DFT results

| crystal | symmetry | theory | ratio of absorption cross-section to particle volume for a small sphere suspended in water at wavelengths of 400 to 700 nm [μm²/μm³] | ratio of absorption cross-section to particle volume for a small sphere suspended in water at wavelengths of 700 to 1350 nm [μm²/μm³] |
|---|---|---|---|---|
| Pr-Ni-Ga compound Pr3NiGa10 | Pmmm, No. 47 | r²SCAN | 11 | 4.2 |
| palladium vanadium telluride Pd3VTe4 | R3m, No. 160 | r²SCAN+rVV10 | 18 | 7.6 |
| Sc-Ni-In compound Sc6Ni2In | Immm, No. 71 | r²SCAN | 18 | 5.0 |
| ruthenium iridium telluride RuIrTe6 | P-1, No. 2 | r²SCAN+rVV10 | 9.2 | 4.4 |
| Ni2Ta9Se6 | P-62m | r²SCAN | 13 | 4.7 |
| Cu2Ag3Zn7 | P2/m | r²SCAN | 12 | 2.8 |
| Pd-Pt-Ga compound Pd2Pt3Ga | C2/m, No. 12 | r²SCAN | 16 | 3.2 |
| TbRuAsO | P4/nmm, No. 129 | r²SCAN | 13 | 3.7 |
| La3Mg2Pt2AuIn | Amm2 | r²SCAN | 21 | 5.7 |
| Ba6Pt2NBr3 | C2/m, No. 12 | r²SCAN+rVV10 | 4.9 | 9.2 |
| Sc-Mn-Pd compound ScMnPd2 | Fm-3m, No. 225 | r²SCAN | 25 | 7.7 |
| barium palladium silicide BaPd3Si | Imma, No. 74 | r²SCAN | 18 | 7.1 |
| Hf-Ti-V compound HfTi2V | P4/mmm, No. 123 | r²SCAN | 13 | 6.3 |
| Sc-Zn-Ga-Sn compound ScZnGaSn | Pmmm, No. 47 | r²SCAN | 12 | 4.3 |
| Ca2LaN | P4/nmm | r²SCAN+rVV10 | 45 | 11 |
| Au-Zn-Ga compound AuZn4Ga | Imma, No. 74 | r²SCAN | 6.4 | 2.4 |